Computed values

Formula & Space group & Method & Enthalpy of formation [eV/atom] \\
\hline
NiCd & Pnma & DFT-PBEsol & 0.08 \\